Simulation summary

IrGe [Pnma] by PBEsol + spin-orbit coupling => energy of the highest-frequency phonon mode 32 meV